Computed values

| formula | space group | method | mean atomic volume [Å³/atom] |
|---|---|---|---|
| Ag16Mg7PoO32 | I-4, No. 82 | DFT (PBEsol) | 11.5 |